We ran PBEsol on TiSn3O8 in Immm (remark: doubtful: it includes the strain energy of another functional's geometry) and found that its enthalpy of formation is -2.1 eV per atom.

When ZrW3Si4 in Pmm2, orthorhombic is calculated with LAK (remark: doubtful: it includes the strain energy of another functional's geometry), the enthalpy of formation is 0.0 eV per atom.

When MoSn2S6 in C2/m, monoclinic is calculated with r²SCAN+rVV10 (remark: doubtful: it includes the strain energy of another functional's geometry), the enthalpy of formation is -0.6 eV per atom.

We ran LAK on Al3Hf2C2N3 in Imm2, orthorhombic (remark: doubtful: it includes the strain energy of another functional's geometry) and found that its enthalpy of formation is -1.0 eV per atom.

We ran PBE+U on Gd2GaAl2 in Fdd2, orthorhombic and found that its enthalpy of formation is -0.5 eV per atom.

When TaReS2Se2 in P-6m2, hexagonal is calculated with PET-OMat-S (machine-learned potential) (remark: doubtful: it includes the strain energy of another functional's geometry), the enthalpy of formation is -0.5 eV per atom.

We ran PBE on GaAlO3 in R32, rhombohedral (remark: doubtful: it includes the strain energy of another functional's geometry) and found that its enthalpy of formation is -2.3 eV per atom.

We ran PET-MAD-S 1.6 (machine-learned potential) on InGa5AlSb7 in R3m, rhombohedral and found that its enthalpy of formation is -0.2 eV per atom.

We ran PBE+U on KMgNiF6 in Imma, orthorhombic and found that its enthalpy of formation is -2.9 eV per atom.

We ran PBE on CuHfTiSb3 in Pmm2 (remark: doubtful: it includes the strain energy of another functional's geometry) and found that its enthalpy of formation is -0.3 eV per atom.

We ran rVV10 on SnSi4C3Ge2 in P3m1 and found that its enthalpy of formation is 0.1 eV per atom.

We ran SevenNet-l3i5 (machine-learned potential) on BaPbTi2O6 in Pmm2, orthorhombic (remark: doubtful: it relaxed to a cell whose proportions differ from the given one's by over 8%) and found that its enthalpy of formation is -2.7 eV per atom.